{"formula": "zinc-blende GaAs", "sg": "F-43m", "case": "As on Ga's site next to O on As's site, charge 0, spin 1/2, about C3v symmetry, nucleus: As with 4 Ga at 2.45 to 2.51 Å, 4.54 Å from the atom with the most spin, mean of 6 alike", "xc": "PBEsol on HSE06 geometries", "remark": "this charge is never the stable one; the cell is far too small for this state; the isotropic part lacks core polarization; in a test radical the isotropic part was over 25% off the all-electron value", "isotropic ⁷⁵As hyperfine coupling a [MHz]": 61.4, "axial ⁷⁵As hyperfine coupling b (A∥ = a + 2b) [MHz]": 2.26}